- (110)-oriented Ti$_{3}$CN$_{2}$ surface [I4/mmm]: r2SCAN WF 3.16 eV
- NH$_{4}$C$_{4}$H$_{4}$(CH$_{2}$O$_{2}$N) [P$\bar{1}$]: HSE06 computed minimum vertical gap between the valence and conduction bands 4.68 eV
- calcium bismuth oxide (Ca$_{2}$Bi$_{2}$O$_{7}$) [Pnma], (210) slab: r2SCAN (remark: may be polar) specific surface energy 0.99 J m⁻²
- titanium rhodium platinum nitride (Ti$_{13}$Rh$_{4}$Pt$_{15}$N$_{6}$) [Pm$\bar{3}$m]: PBEsol density ρ 13.49 g/cm^3, total DOS at the Fermi energy 0.67 per eV per atom
- palladium tin telluride (PdSnTe) [P2$_{1}$3], (211) slab: r2SCAN specific surface energy 0.70 J m⁻²
- Ca$_{4}$Al$_{2}$As$_{2}$Se$_{3}$ [R$\bar{3}$m]: r2SCAN total magnetic moment per atom 0.00 Bohr magnetons per atom
- gold indium telluride (Au$_{2}$InTe$_{6}$) [P$\bar{3}$1m]: r2SCAN E$_{form}$ -0.09 eV per atom
- bismuth tantalum oxide (BiTa$_{3}$O$_{9}$) [P2$_{1}$/m]: r2SCAN incompressibility 120 GPa
- Li2SrS2 [Pnma]: r2SCAN E$_{form}$ -1.82 eV per atom
- MgTa2C3 [C2/m]: r2SCAN total magnetic moment per atom 0.00 Bohr magnetons per atom
- copper oxide (Cu$_{15}$O$_{8}$) [R$\bar{3}$m]: r2SCAN incompressibility 80 GPa
- Hf3Te2 [I4/mmm], (001) surface: r2SCAN+rVV10 WF 4.09 eV